DFT results

alpha-quartz SiO2 (P3221), C on O's site next to interstitial K, net spin 1 μB at charge +2 and 2 μB at charge +1, in a metastable form at charge +1
functional: HSE06 hybrid DFT
remark: it has rearranged away from the named sites
trap level E_t − E_v (2+/+): 1.76 eV
trap depth E_c − E_t (2+/+): 6.06 eV